formula	symmetry	system	theory	remark	result
caesium chromium triiodide (CsCrI3)	Pbcn	Te_{I} (site 1 of 2), 1 out of 24	DFT-PBEsol	-	total magnetic moment per cell 31 Bohr magnetons; max. atomic spin moment ms 3.710 Bohr magnetons
Ba2WO5	Pnma	Ca_{W}, 1 out of 4	DFT-r2SCAN	-	total magnetic moment per cell 2 Bohr magnetons; max. atomic spin moment ms 0.601 Bohr magnetons
monazite-type BiPO4	P21/c	Ge substituting for P, 1 in 4	DFT-r2SCAN	-	total magnetic moment per cell 0.990 Bohr magnetons; max. atomic spin moment ms 0.172 Bohr magnetons
LaSi2TaO8	I-4	neutral Ta_{Si} (site 2 of 2), simulation box of 24 atoms	vdW-DF-C09	-	total magnetic moment per cell 1 Bohr magnetons; max. atomic spin moment ms 0.303 Bohr magnetons
h-yttrium indate	-	Mo_{In}, 1 out of 6	DFT (LDA)	-	total magnetic moment per cell 0.946 Bohr magnetons; max. atomic spin moment ms 0.816 Bohr magnetons
hexagonal Ni3In	-	vanadium replacing In, x_V = 25%	TASK	-	total magnetic moment per cell 0.056 Bohr magnetons; max. atomic spin moment ms 0.553 Bohr magnetons
rhombohedral BFO	-	Te_{Bi}, 1 out of 6	r2SCAN+rVV10	doubtful	total magnetic moment per cell 0.440 Bohr magnetons; max. atomic spin moment ms 3.870 Bohr magnetons
Cs2TeCl4I2	I4/m	neutral Te_{I}, simulation box of 36 atoms	DFT-PBEsol	-	total magnetic moment per cell 1 Bohr magnetons; max. atomic spin moment ms 0.534 Bohr magnetons
cubic gallium(III) phosphide	-	Ta_{Ga}, 1 out of 16	SCAN+rVV10	-	total magnetic moment per cell 2 Bohr magnetons; max. atomic spin moment ms 1.043 Bohr magnetons
fergusonite lanthanum orthoniobate	-	Y_{Nb}, 1 out of 4	DFT-r2SCAN	-	total magnetic moment per cell 2 Bohr magnetons
Ca2LaTaN4	Pmn21	Si_{N} (site 3 of 3), 1 out of 16	MS1	-	total magnetic moment per cell 1 Bohr magnetons; max. atomic spin moment ms 0.186 Bohr magnetons
Rb4Zn2PbSn	Amm2	neutral V_{Sn}, simulation box of 32 atoms	r2SCAN+rVV10	doubtful: the moment doesn't fit the electron count, so bands are partly filled on this k-mesh	total magnetic moment per cell 1.264 Bohr magnetons; max. atomic spin moment ms 0.049 Bohr magnetons
Sr3Sc2O5Te	P4/mmm	P_{O} (4-fold site), x_P = 10%	r2SCAN+SOC	-	total magnetic moment per cell 0.990 Bohr magnetons; max. atomic spin moment ms 0.320 Bohr magnetons; max. abs. orbital moment on a single atom 0.003 Bohr magnetons
lutetium aluminum garnet (Lu3Al5O12)	Ia-3d	Hf_{Lu}, 1 out of 12	MS2	-	total magnetic moment per cell 1 Bohr magnetons; max. atomic spin moment ms 0.515 Bohr magnetons
laitakarite (Bi4Se3)	-	Cr_{Bi} (6-fold site), 1 out of 16	optPBE-vdW	doubtful: the moment doesn't fit the electron count, so bands are partly filled on this k-mesh	total magnetic moment per cell 3.439 Bohr magnetons; max. atomic spin moment ms 3.246 Bohr magnetons
Ca2H3Br	P-3m1	neutral Ca_{i}, simulation box of 54 atoms	DFT-PBEsol	-	total magnetic moment per cell 2 Bohr magnetons; max. atomic spin moment ms 0.207 Bohr magnetons
KLaO2	P63/mmc	Sr substituting for K, 1 in 8	DFT-PBEsol	doubtful	total magnetic moment per cell 0.221 Bohr magnetons; max. atomic spin moment ms 0.010 Bohr magnetons
MgScInS4	Imma	Sb_{S} (next to 1 In, 2 Mg and 1 Sc), 1 out of 16	DFT-r2SCAN	doubtful	total magnetic moment per cell 0.319 Bohr magnetons; max. atomic spin moment ms 0.109 Bohr magnetons
Pb7S2Se2Te3	C2/m	neutral Li interstitial, 42-atom cell	N12	doubtful	total magnetic moment per cell 0.198 Bohr magnetons; max. atomic spin moment ms 0.009 Bohr magnetons
YZnGeN3	Cc	neutral V_{N} (next to 1 Ge, 2 Y and 1 Zn), simulation box of 36 atoms	DFT-r2SCAN	-	total magnetic moment per cell 1 Bohr magnetons; max. atomic spin moment ms 0.073 Bohr magnetons
HfVSi2O7	C2	F_{O} (site 1 of 4), 1 out of 21	DFT-r2SCAN	-	total magnetic moment per cell 8 Bohr magnetons; max. atomic spin moment ms 2.403 Bohr magnetons
La2ScFeO6	P-1	neutral V_{La}, simulation box of 30 atoms	r2SCAN+rVV10	not the ground state	total magnetic moment per cell 12 Bohr magnetons; max. atomic spin moment ms 3.263 Bohr magnetons
Y2NiF8	C2/m	neutral V_{F} (next to 1 Ni and 1 Y), simulation box of 33 atoms	PBEsol+U	-	total magnetic moment per cell 5 Bohr magnetons; max. atomic spin moment ms 1.794 Bohr magnetons
HfSnO4	Cmmm	Bi_{Sn}, 1 out of 8	AK13	-	total magnetic moment per cell 0.997 Bohr magnetons; max. atomic spin moment ms 0.231 Bohr magnetons
MgFePO5	P1	neutral V_{Fe}, simulation box of 32 atoms	DFT-r2SCAN	-	total magnetic moment per cell 4 Bohr magnetons; max. atomic spin moment ms 3.128 Bohr magnetons
Ca3AsP2	P-62m	neutral N_{i}, simulation box of 36 atoms	DFT (LDA)	doubtful: the moment doesn't fit the electron count, so bands are partly filled on this k-mesh	total magnetic moment per cell 0.719 Bohr magnetons; max. atomic spin moment ms 0.231 Bohr magnetons
β-cristobalite SiO2	I-42d	neutral Si vacancy, 24-atom cell	DFT (LDA)	-	total magnetic moment per cell 3.999 Bohr magnetons; max. atomic spin moment ms 0.719 Bohr magnetons
HfS3	P21/m	Cd substituting for S (site 3 of 3), 1 in 24	r2SCAN+D3(BJ)	doubtful: the moment doesn't fit the electron count, so bands are partly filled on this k-mesh	total magnetic moment per cell 0.667 Bohr magnetons; max. atomic spin moment ms 0.055 Bohr magnetons
Rb2LiAsO4	Cmc21	F_{O} (site 3 of 3), 1 out of 24	DFT-PBEsol	doubtful: the cell isn't fully relaxed	total magnetic moment per cell 1 Bohr magnetons; max. atomic spin moment ms 0.192 Bohr magnetons
trilithium tantalate (Li3TaO4)	C2/m	neutral V_{O} (next to 5 Li and 1 Ta), simulation box of 48 atoms	DFT-r2SCAN	doubtful	total magnetic moment per cell 2 Bohr magnetons
Mg8SiGe3	Pm-3m	neutral Ge vacancy, 24-atom cell	DFT (LDA)	doubtful	total magnetic moment per cell 0.000 Bohr magnetons
InGa2P3	P2	neutral V_{P} (next to 3 Ga and 1 In), simulation box of 24 atoms	DFT-PBEsol	doubtful	total magnetic moment per cell 0.333 Bohr magnetons; max. atomic spin moment ms 0.039 Bohr magnetons